cyclo[C(C(CH)(CH₃))CHCHC(CH₃)CHCH]_ad → cyclo[C(C(C)(CH₃))CHCHC(CH₃)CHCH]_ad + H_ad on the (0001) surface of Ru | r2SCAN+rVV10//rev-vdW-DF2 (remark: not checked against measurements) | reaction energy (each species adsorbed separately): -0.27 eV
H-transfer step from adsorbed CH₃CHOH to the Mo(110) surface, CH₃CHOH* → CH₃CHO* + H* | r2SCAN+rVV10//rev-vdW-DF2 (remark: not checked against measurements) | reaction energy (each species adsorbed separately): -1.38 eV
SiO₂(101) (α-cristobalite, 4.9 single silanols/nm²), reaction O-AlMe2* + OH → O-AlMe(OH)* + Me (ligand's substitution by a radical; following O-H* + AlMe3 → O-AlMe2* + CH4; the grafted Al is bonded to one O and one OH of the surface), lateral cell size 1.63 nm² | RPBE//r2SCAN+rVV10 (remark: not checked against measurements) | reaction energy (from the separated reactants to the separated products): -2.27 eV | reaction energy (from the separated reactants to the separated products, at the best site found): -2.38 eV | reaction energy (from the separated reactants to the adsorbed products, before desorption): -2.18 eV | desorption energy of the gaseous product: -0.09 eV